First-principles data

Calculations on the (100) face of SnGe2 in C2/m (9.0 Å thick hydrogen-passivated film) with PET-MAD-S 1.6 (machine-learned potential) yield a surface energy referenced to the bulk and molecular H2 of 0.796 J/m^2.
Calculations on the (010) face of Sn2GeSi in Pm (6.4 Å thick hydrogen-passivated film) with r2SCAN yield a surface energy referenced to the bulk and molecular H2 of 0.298 J/m^2.
Calculations on the (110) face of SnSi2Ge3 in Cmc21 (7.9 Å thick hydrogen-passivated film) with LDA (remark: doubtful: it includes the strain energy of another functional's geometry) yield a surface energy referenced to the bulk and molecular H2 of 0.073 J/m^2.
Calculations on the (100) surface of Ge2Si in P21 (11.7 Å film, hydrogen-capped) with MACE-MPA-0 (machine-learned potential) yield a surface energy referenced to the bulk and molecular H2 of 0.138 J/m^2.
Calculations on the (100) surface of SnGe3 in P2/m (20.5 Å film, hydrogen-capped) with MS-B86bl (remark: doubtful: it includes the strain energy of another functional's geometry) yield a surface energy referenced to the bulk and molecular H2 of 0.246 J/m^2.
With PBEsol+D3(BJ), we obtain for the (311) face of α-Sn (9.9 Å thick hydrogen-passivated film) (remark: doubtful: it includes the strain energy of another functional's geometry) a surface energy referenced to the bulk and molecular H2 of 0.724 J/m^2.
With HSE06, we obtain for the (010) face of SnSiGe2 in Pmc21 (21.3 Å thick hydrogen-passivated film) (remark: doubtful: it includes the strain energy of another functional's geometry) a surface energy referenced to the bulk and molecular H2 of 0.341 J/m^2.
Calculations on the (001) face of SiSn in I213 (3.6 Å thick hydrogen-passivated film) with HSE06 (remark: doubtful: it includes the strain energy of another functional's geometry) yield a surface energy referenced to the bulk and molecular H2 of 0.017 J/m^2.
With r2SCAN, we obtain for the (001) face of Ge4Si in I41/amd (14.0 Å thick hydrogen-passivated film) a surface energy referenced to the bulk and molecular H2 of 0.644 J/m^2.
With r2SCAN, we obtain for the (100) face of SnGe4Si in I-4m2 (4.1 Å thick hydrogen-passivated film) a surface energy referenced to the bulk and molecular H2 of 0.301 J/m^2.
With PET-OMat-S (machine-learned potential), we obtain for the (100) face of Sn3Ge2Si in I-4m2 (8.6 Å thick hydrogen-passivated film) a surface energy referenced to the bulk and molecular H2 of 0.300 J/m^2.
With PBEsol, we obtain for the (110) face of Ge in P42/mnm (9.2 Å thick hydrogen-passivated film) a surface energy referenced to the bulk and molecular H2 of 0.313 J/m^2.
With PET-OMat-S (machine-learned potential), we obtain for the (001) surface of SnGe in Pmma (18.5 Å film, hydrogen-capped) a surface energy referenced to the bulk and molecular H2 of 0.682 J/m^2.
Calculations on the (110) surface of Si in P21/m (9.7 Å film, hydrogen-capped) with WC (remark: doubtful: it includes the strain energy of another functional's geometry) yield a surface energy referenced to the bulk and molecular H2 of 0.059 J/m^2.
With optB88-vdW, we obtain for the (001) face of Ge5Si in P21/m (9.7 Å thick hydrogen-passivated film) (remark: doubtful: it includes the strain energy of another functional's geometry) a surface energy referenced to the bulk and molecular H2 of 0.325 J/m^2.
Calculations on the (100) surface of Si3Ge2Sn in I-4m2 (8.0 Å film, hydrogen-capped) with r2SCAN+SOC (remark: doubtful: it includes the strain energy of another functional's geometry) yield a surface energy referenced to the bulk and molecular H2 of 0.217 J/m^2.